Simulation summary

MoRu3 (P63/mmc) by r2SCAN meta-GGA -> √⟨v_F²⟩ 4.14 10⁵ m/s, ωp,a 4.99 eV, b-axis plasma frequency 4.99 eV, c-axis plasma frequency 6.81 eV
trigonal ordered Cd₀.₂Zn₀.₈S(011̄1) surface (P3m1) by r2SCAN meta-GGA (remark: may be polar) -> surface energy σ 0.56 J/m²
tetragonal NbGaSr₂O₆ (I4/m) by r2SCAN+U -> density 5.87 g/cm^3, energy relative to the most stable decomposition products -28 meV per atom
orthorhombic In₂BaSb₄ (Pnma) by r2SCAN meta-GGA -> maximum directional lattice thermal conductivity at 300 K from the Boltzmann transport equation with r2SCAN 1.33 W m-1 K-1